Computed values

formula  system  functional  remark  result
amorphous Ga₂O₃  Ga atom (bonded to 4 O; 3.26 Å from the defect) at an O vacancy holding two H (charge +2; as one H on metal and a hydroxyl; the missing O was bonded to 3 Ga; nearest metals Ga at 1.7 Å, Ga at 2.1 Å, Ga at 2.9 Å, Ga at 3.3 Å and Ga at 3.4 Å)  r2SCAN  such values missed their lab check; a learned potential made the glass  quadrupole coupling C_Q of ⁷¹Ga -21.2 MHz; field-gradient asymmetry η 0.08
amorphous GaZnO_x (Ga/Zn = 5/1)  Ga atom (bonded to 4 O; 3.59 Å from the defect) at an O vacancy holding one H (charge -1; as H on metal; the missing O was bonded to 3 Ga; nearest metals Ga at 1.8 Å, Ga at 1.8 Å, Ga at 1.9 Å, Zn at 3.6 Å and Ga at 3.6 Å)  r2SCAN  such values missed their lab check; a learned potential made the glass; metals trap two of the electrons  quadrupole coupling C_Q of ⁷¹Ga 9.6 MHz; field-gradient asymmetry η 0.60
amorphous In-Ga-Zn oxide (In:Ga:Zn = 2:1:2)  Ga atom (bonded to 4 O at 1.82 to 1.86 Å) (the higher in coupling of 2 such), defect-free, quenched sample 5  LAK on r2SCAN geometries  such values missed their lab check; a learned potential made the glass  quadrupole coupling C_Q of ⁷¹Ga 13.5 MHz
amorphous 2:1:1 indium-gallium-zinc oxide  Ga atom (bonded to 4 O; 2.71 Å from the defect) at an O vacancy (charge +2; the missing O was bonded to 2 Ga and 1 Zn; nearest metals Ga at 1.8 Å, Zn at 1.9 Å, Ga at 2.7 Å, Ga at 2.7 Å and Ga at 3.4 Å)  HSE06 on r2SCAN geometries  such values missed their lab check; a learned potential made the glass  quadrupole coupling C_Q of ⁷¹Ga 21.5 MHz
amorphous GaZnO_x (Ga/Zn = 1/2)  Ga atom (with a share of the trapped electrons; neighbours O at 1.83, 1.89 and 1.96 Å; nearest metal Zn at 2.55 Å; 1.4 Å from the defect) at an O vacancy (charge 0; the missing O was bonded to 1 Ga and 3 Zn; nearest metals Ga at 1.4 Å, Zn at 1.6 Å, Zn at 2.2 Å, Zn at 2.3 Å and Zn at 3.2 Å)  HSE06 on r2SCAN geometries  such values missed their lab check; a learned potential made the glass  quadrupole coupling C_Q of ⁷¹Ga 23.9 MHz; field-gradient asymmetry η 0.80
amorphous GaZnO_x (Ga/Zn = 1/1)  Ga atom (bonded to 4 O; 3.84 Å from the defect) at an O vacancy holding one H (charge -1; as H on metal; the missing O was bonded to 1 Ga and 2 Zn; nearest metals Zn at 1.5 Å, Zn at 2.1 Å, Ga at 2.7 Å, Ga at 2.9 Å and Ga at 3.4 Å)  LAK on r2SCAN geometries  such values missed their lab check; a learned potential made the glass; metals trap two of the electrons  quadrupole coupling C_Q of ⁷¹Ga -17.6 MHz
amorphous In-Ga oxide (In:Ga = 1:2)  Ga atom (bonded to 5 O; 3.85 Å from the defect) at an O vacancy (charge +2; the missing O was bonded to 2 In and 1 Ga; nearest metals Ga at 2.1 Å, In at 2.2 Å, In at 2.4 Å, Ga at 2.9 Å and Ga at 3.4 Å)  r2SCAN  such values missed their lab check; a learned potential made the glass  quadrupole coupling C_Q of ⁷¹Ga -20.7 MHz; field-gradient asymmetry η 0.19
amorphous 1:3:2 indium-gallium-zinc oxide  Ga atom (bonded to 5 O; to 4 O without the defect; 2.81 Å from the defect) at an O vacancy (charge +2; the missing O was bonded to 1 In and 2 Ga; nearest metals In at 2.2 Å, Ga at 2.4 Å, Ga at 2.8 Å, Ga at 2.9 Å and Zn at 3.0 Å)  r2SCAN  such values missed their lab check; a learned potential made the glass; the sign means little, as η is near 1  quadrupole coupling C_Q of ⁷¹Ga 14.0 MHz; field-gradient asymmetry η 0.95